Crystal  Symmetry  Case  Method  Remark  Highest optical phonon frequency at Γ [cm-1]
Sc$_2$NAs  R$\bar{3}$m  -  DFT (PBEsol)  without LO-TO splitting  444
Cd$_3$HgS$_2$Te$_2$  Pmm2  -  PET-MAD-S 1.6 (machine-learned potential)  without LO-TO splitting  252
HgMoIr$_2$  P4/mmm  -  PET-MAD-S 1.6 (machine-learned potential)  without LO-TO splitting  225
MgZnO$_2$  P3m1  -  DFT (PBEsol)  without LO-TO splitting  535
Ga$_2$AsTe  P6$_3$/mmc  -  DFT (PBEsol)  without LO-TO splitting  170
In4AlSb2As3  R3m  -  MACE-MPA-0 (machine-learned potential)  without LO-TO splitting  300
AgPtCuAl$_5$  P4mm  -  PET-OMat-S (machine-learned potential)  without LO-TO splitting  300
RbBaHgBi  F-43m  -  DFT (PBEsol)  without LO-TO splitting  90
Pt$_3$Ni$_7$  Amm2  -  PET-OMat-S (machine-learned potential)  without LO-TO splitting  260
CdCeCu2  P63/mmc  -  MACE-MPA-0 (machine-learned potential)  without LO-TO splitting  136
K$_3$RbPbP$_2$  R3m  -  PET-MAD-S 1.6 (machine-learned potential)  without LO-TO splitting  219
Pb$_7$Se$_3$Te$_4$  R$\bar{3}$m  43% unlike-species pairs, R$\bar{3}$m ordering  MACE-MPA-0 (machine-learned potential)  without LO-TO splitting  167
rock-salt YTe  Fm-3m  -  DFT (PBEsol)  without LO-TO splitting  177
HgZn$_4$S$_4$Te  Imm2  -  PET-OMat-S (machine-learned potential)  without LO-TO splitting  297
TlVF$_6$  R$\bar{3}$  -  r2SCAN meta-GGA  without LO-TO splitting  663
TiFe2Al  P4/mmm  -1.5% biaxial strain in the (100) plane  r2SCAN meta-GGA  doubtful: the run may have ended in a false, metastable or unconverged electronic or spin state; without LO-TO splitting  341